* isolated slab with 6 metal-atom layers built from bulk P21/c ZrO₂ in the (001) orientation, at -1.5% biaxial strain, bare: r2SCAN+rVV10 (remark: not checked against measurements; the k-mesh can miss a band edge) electron affinity measured from the bulk EC to the mean of the two surface vacuum levels 3.59 eV
* free-standing (110) slab of tetragonal (P42/nmc) Hf₀.₅Zr₀.₅O₂ with 6 cation layers, indexed on a 3.6 × 3.6 × 5.2 Å cell, Hf and Zr in alternate planes, at -3% biaxial strain, bare: HSE06 on r2SCAN+rVV10 geometries (remark: not checked against measurements; it may have no barrier to the lower form; only metastable; the k-mesh can miss a band edge) electron affinity measured from the bulk EC to the mean of the two surface vacuum levels 3.38 eV
* a free-standing (010) film of 6 cation layers cut from polar orthorhombic (Pca21) HfO2, polar axis c, at -1.5% biaxial strain, bare: one-shot HSE06 on r2SCAN+rVV10 orbitals and geometries (remark: not checked against measurements; the k-mesh can miss a band edge) electron affinity measured from the bulk EC to the mean of the two surface vacuum levels 2.50 eV
* self-supporting (001)-cut sheet of tetragonal anatase (I41/amd) TiO₂ made up of 6 layers of cations, 2×2 cell, with 3 × (O replaced by NH) on each face per 57 Å² cell: one-shot HSE06 on r2SCAN+rVV10 orbitals and geometries (remark: not checked against measurements; sensitive to the arrangement of H; one-shot gaps come out too wide in this compound; the k-mesh can miss a band edge) electron affinity measured from the bulk EC to the mean of the two surface vacuum levels 3.44 eV
* isolated slab of 6 cation layers cut parallel to the (001) plane of β-Ga₂O₃ (space group C2/m), indexed on a 12.2 × 3.0 × 5.8 Å cell, 2×1 cell, with 4 HF taken up on each face per 37 Å² cell: one-shot HSE06 on r2SCAN+rVV10 orbitals and geometries (remark: not checked against measurements; some molecules are loosely bound and turn easily; sensitive to the arrangement of H; the k-mesh can miss a band edge) electron affinity measured from the bulk EC to the mean of the two surface vacuum levels 6.20 eV